When an In-on-Al substitution (In_Al) (site 1 of 2) in ordered NiGa0.25Al0.75 (P4/mmm) (8.33% In-doped) is calculated with PBEsol, the a-axis lattice constant is 5.755 angstrom, the cell parameter along the c axis is 2.891 angstrom, the average distance from the dopant site to its 8 nearest neighbors is 2.577 angstrom and the relative change in volume per atom is 1.812 %. We ran PET-OMat-S (machine-learned potential) on the (010) surface of AlBNP (Cm) (6.1 Å film) and found that its E_surf is 0.7 J m-2.